Q: What does r2SCAN+rVV10 give for the reaction Hf-N + HF → Hf-F + H-N of one molecule with one Hf-N bond in glassy Hf2Si2O5N2 (at one 2.33 Å bond picked for a low transition state, with the attacked Hf bonded to 3 N and 2 O, and the leaving N to 2 Si and 2 Hf at angles of 85°, 87° and 141° to the bond, in the product) (remark: a learned potential made the glass; other bonds change too; the molecule falls apart with no barrier; the attacked bond doesn't fully break)?
A: The distance between the attacked Hf and the leaving N is 2.51 Å, the Hf–F_mol distance at the attacked Hf is 2.19 Å, the distance between the F of the molecule and the transferred H is 1.71 Å and the distance between the leaving N and the transferred H is 1.03 Å.